Calculated properties

Task: estimate the r2SCAN+U result for Cu17Mg7O24 (Pmm2).
Answer: cell volume per atom 9.9 A^3/atom

Q: What does r2SCAN+rVV10 give for the monoclinic BaSrSn₂Se₄ (001) surface (P2)?
A: The E_surf is 0.30 J/m2.